PBEsol on HSE06 geometries run on HfO2 (Pca21), Al on Hf's site next to Ta on Hf's site, charge +1, spin 1/2, about C1 symmetry, nucleus: O with 3 Hf at 2.02 to 2.22 Å, 2.68 Å from the atom with the most spin (remark: the electron may be partly the host's own) finished: isotropic part of the ¹⁷O hyperfine tensor = -7.67 MHz, ¹⁷O anisotropic hfi parameter (A∥ − a)/2 = -13.2 MHz, ¹⁷O quadrupolar coupling constant C_Q = 1.71 MHz, spin-up minus spin-down electron count in the atom's Voronoi cell = 0.083 electrons
r2SCAN on HSE06 geometries run on θ-Al2O3 (C2/m), F on O's site next to Mg on Al's site, charge +1, spin 1/2, on the O site with 3 Al at a mean 1.83 Å and the Al site with 6 O at a mean 1.93 Å, about C1 symmetry, nucleus: O with 3 Al at 1.77 to 1.87 Å, 2.63 Å from the atom with the most spin (remark: HSE06, which gave the structure, may spread the hole too far; in a test radical the isotropic part was over 25% off the all-electron value) finished: isotropic part of the ¹⁷O hyperfine tensor = -13.0 MHz, ¹⁷O anisotropic hfi parameter (A∥ − a)/2 = -12.8 MHz
PBEsol on HSE06 geometries run on monoclinic Ga2O3, complex of Ca at the Ga position and Li at the Ga position, charge 0, spin 1/2, on the Ga site with 4 O at a mean 1.84 Å and the Ga site with 6 O at a mean 2.00 Å, about C1 symmetry, nucleus: O with 1 O at 1.31 Å, 1 Ga at 2.18 Å and 1 Ca at 2.43 Å, with the most spin finished: isotropic part of the ¹⁷O hyperfine tensor = -22.6 MHz, ¹⁷O anisotropic hfi parameter (A∥ − a)/2 = -80.9 MHz, ¹⁷O quadrupolar coupling constant C_Q = 14.0 MHz, spin-up minus spin-down electron count in the atom's Voronoi cell = 0.477 electrons